Calculated properties

compound  case  method  remark  depth of the bulk conduction band minimum below the mean vacuum level of the two faces [eV]
freestanding ZrO2 membrane with (112) faces and 8 cation layers, derived from the tetragonal P42/nmc polymorph  indexing cell 3.6 × 3.6 × 5.2 Å, biaxial strain: +1.5%, adsorbates: none  r2SCAN+rVV10  not checked against measurements; it may have no barrier to the lower form; only metastable; the k-mesh can miss a band edge  2.55
antipolar Pbca HfO2 (010) slab in vacuum (6 cation layers)  indexing cell 10.0 × 5.2 × 5.0 Å, biaxial strain: -1.5%, adsorbates: none  one-shot HSE06 on r2SCAN+rVV10 orbitals and geometries  not checked against measurements; the k-mesh can miss a band edge  3.01
slab model of the monoclinic Hf0.5Zr0.5O2 (100) surface (P21/c, free-standing, 6 cation layers)  clean slab, biaxial strain ε = +3%, Hf planes alternating with Zr planes  r2SCAN+rVV10  not checked against measurements; the k-mesh can miss a band edge  3.74